amorphous Al2O3 on amorphous InGaZnO4, added Sn atom (bonded to 5 O at 1.97 to 2.11 Å; 1.0 Å into the amorphous InGaZnO4 from the interface) at Sn on Ga's site with added H (charge +2; 0.5 Å into the amorphous InGaZnO4 from the interface) in a stack by hybrid DFT (HSE06) (remark: one small model of the interface; includes a wider rearrangement of the stack; atoms move off their sites) => intrinsic-atomic-orbital (IAO) charge of Sn (ground state) 1.78 e
a-HfO2/a-In3GaZn2O8 stack, added Sn atom (bonded to 6 O at 1.99 to 2.13 Å; 3.1 Å into the amorphous In3GaZn2O8 from the interface) at Sn on In's site with added H (charge +2; 4.4 Å into the amorphous In3GaZn2O8 from the interface) in a stack by hybrid DFT (HSE06) (remark: one small model of the interface) => intrinsic-atomic-orbital (IAO) charge of Sn (ground state) 1.70 e
a-Al2O3/a-InGaZn4O7 stack, added Sn atom (bonded to 5 O at 1.97 to 2.12 Å; 2.3 Å into the amorphous InGaZn4O7 from the interface) at Sn on Zn's site with added H (charge +3; 3.3 Å into the amorphous InGaZn4O7 from the interface) in a stack by hybrid DFT (HSE06) (remark: one small model of the interface) => intrinsic-atomic-orbital (IAO) charge of Sn (ground state) 1.66 e